Simulation summary

Crystal, Space group, Theory, Calculated electronic band gap [eV], measured
SrTa2N4, No. 63, hybrid DFT (HSE06), 1.1, -
Sc2OSe2, No. 12, hybrid DFT (HSE06), 2.0, -
C2H5N3O4S2, No. 19, r2SCAN+rVV10, 4.3, -
K2LiVO4, No. 36, DFT (r2SCAN), 4.3, -
Rb2NaEuBr6, Fm-3m, hybrid DFT (HSE06), 1.6, -
CuMnFeTe4, No. 91, DFT (r2SCAN), 0.0, -
Au2InAlTe4, No. 82, hybrid DFT (HSE06), 0.6, -
Ba2YHO3, No. 129, hybrid DFT (HSE06), 4.6, -
Li2NiH6, No. 225, hybrid DFT (HSE06), 3.3, -
BiSb9, Cm, hybrid DFT (HSE06), 0.0, -
Si2Te3, P-31m, hybrid DFT (HSE06), 0.0, Si2Te3 (P-31c): band gap 2.2 eV
InV4Te8, No. 216, hybrid DFT (HSE06), 0.2, -
FrK3Te2, No. 26, r2SCAN+rVV10, 2.4, -
Ba2Rh4Sb3As, No. 115, DFT (r2SCAN), 0.0, -
BaRhZn, No. 187, DFT (r2SCAN), 0.0, -
C13H14N3O4P, No. 5, r2SCAN+rVV10, 2.6, -